DFT results

## TlYZnS3 (space group Cmcm)
r²SCAN results
enthalpy of formation: -1.44 eV/atom

## YScAg2 (space group No. 123)
r²SCAN results
zz component of the Ag electric-field-gradient tensor in its principal axis system: -1.69 ×10²¹ V/m²
quadrupole asymmetry parameter for silver: 0.00

## ZrIr6Zn5 (space group Cmmm)
r²SCAN results
V/N: 14.2 Å³/atom

## Ba2GaAsP (space group No. 59)
r²SCAN+rVV10 results
interband ε2 at 3 eV: 7.4
interband ε2 at 5 eV: 7.0